Task: estimate the r2SCAN meta-GGA result for trigonal MgCaSrBaSi2O8 (No. 156).
Answer: density 4.41 g/cm³, energy above competing phases 14 meV/atom and cohesive energy 6.07 eV/atom

Q: What does r2SCAN meta-GGA give for hexagonal LiBC (No. 194)?
A: The electronic permittivity by r2SCAN is 10.10.